At the r²SCAN+rVV10 level, CF precursor or reactant on an unpassivated cubic TaN (100) surface, distorted (intact molecule, surface coverage 0.65 nm^-2) (remark: distant slab atoms move, so it may depend on the cell's size; the thin slab distorts; the surface is metastable, as it has a lower form; at best metastable, as a reacted form is lower in r2SCAN+rVV10) shows a shortest bond from adsorbate C to surface Ta of 2.17 Å, a shortest bond from adsorbate C to surface N of 1.44 Å and a largest change in C–F bond distance upon adsorption of 0.127 Å.